Simulation summary

PtPdSeS3 [#8] was studied in r2SCAN+D3(BJ), where its mixing enthalpy with respect to C2/m PtPdS4 and C2/m PtPdSe4 equals 6.965 meV per atom.